Simulation summary

Compound  Symmetry  System  Method  Remark  Result
tetragonal Fe2TeS6  P4_2/mnm  at 5 GPa  r²SCAN  -  mean atomic volume 17.6 Å³ per atom
Mn2N  P42/mnm  -  PBEsol  -  reflectivity at 589 nm 56.82 %; refractive index n (λ = 589 nm) 3.131; optical constant k at λ = 589 nm 3.455; refractive index n (λ = 193 nm) 1.072; optical constant k at λ = 193 nm 1.549
tetragonal CaFe2B2  I4/mmm  -  PBEsol+SOC  -  average DOS within approximately ±0.4 eV of the Fermi level 0.717 states/eV per atom; largest atomic spin magnetic moment 0.792 μB; maximum on-site orbital magnetic moment (absolute value) 0.019 μB
FeCo3Ni4  Immm  +1.6% biaxial strain in the (100) plane, other dimensions held  MACE-MPA-0 (machine-learned potential)  -  strain energy per atom 7.136 meV atom⁻¹; mean biaxial stress (tension positive) 6.174 GPa
triclinic Fe3As2O8  P-1  -  PBEsol  without LO-TO splitting  top zone-centre optical mode 764 1/cm
monoclinic TaNbN  Cm  +1.5% biaxial strain in the (001) plane  PBEsol  -  mean atomic volume 13.4 Å³ per atom
rhombohedral AuScO2  R-3m  -  PBEsol  -  formation energy per atom -2.28 eV atom⁻¹
monoclinic Ge2S2SeTe  Cm  -  HSE06  -  theoretical E_g 0.00 eV